Computed values

DFT (PBE) run on rhombohedral NaSbS₂ [R3̄m, #166] finished: B_0 = 43 GPa
PET-OMAD-S (machine-learned potential) run on trigonal GaYN₂ [P3m1, #156] finished: B_0 = 127 GPa
DFT (PBE) run on trigonal Ge₁₁C [P3m1, #156] finished: B_0 = 66 GPa
DFT (r2SCAN) run on rhombohedral MgInAlO₄ [R3m, #160] finished: B_0 = 175 GPa